Simulation summary

According to optB88-vdW//rev-vdW-DF2, the reaction Ru(cymene)(chd)* → Ru(cyclo[C(C(CH3)2)CHCHC(CH3)CHCH])(chd)* + H* on Ru(0001) precovered with 10.1 H per nm² (1.59 nm² cell, chd: 1,3-cyclohexadiene, cymene: p-cymene) (remark: the same calculation in rev-vdW-DF2 missed its lab check on clean surfaces' barriers; the search may have missed a lower arrangement of the layer; any barrier to entering the layer is left out) has an Ea,app (from the gas-phase reactant) of -0.98 eV.